HSE06 predicts that Pd_{Zr} in monoclinic ZrO2 (P21/c) (charge +2, spin 1, about C1 symmetry, nucleus: O with 1 Pd at 2.10 Å and 3 Zr at 2.20 to 2.53 Å, 3.13 Å from the atom with the most spin) (remark: a lower, rearranged state exists) has a principal ¹⁷O hyperfine value (smallest in size) of -1.13 MHz, a principal ¹⁷O hyperfine value (middle in size) of -1.92 MHz, a principal ¹⁷O hyperfine value (largest in size) of -15.5 MHz and a core-polarization part of the isotropic ¹⁷O hyperfine coupling of 4.01 MHz.

HSE06 gives a nearest-neighbor Cl_{O}–Ga_{Al} pair in corundum (Al2O3) (charge +2, spin 1/2, about C1 symmetry, nucleus: O with 4 Al at 1.90 to 2.10 Å, 2.34 Å from the atom with the most spin) a principal ¹⁷O hyperfine value (smallest in size) of 10.9 MHz, a principal ¹⁷O hyperfine value (middle in size) of 11.1 MHz, a principal ¹⁷O hyperfine value (largest in size) of -149 MHz and a core-polarization part of the isotropic ¹⁷O hyperfine coupling of 44.9 MHz.

HSE06 gives a nearest-neighbor Ti_{Hf}–Zr_{Hf} pair in m-HfO2 (charge +1, spin 1/2, about C1 symmetry, nucleus: O with 1 Ti at 2.06 Å, 1 Zr at 2.24 Å and 1 Hf at 2.27 Å, with the most spin) a principal ¹⁷O hyperfine value (smallest in size) of 72.7 MHz, a principal ¹⁷O hyperfine value (middle in size) of 74.5 MHz, a principal ¹⁷O hyperfine value (largest in size) of -292 MHz and a core-polarization part of the isotropic ¹⁷O hyperfine coupling of 105 MHz.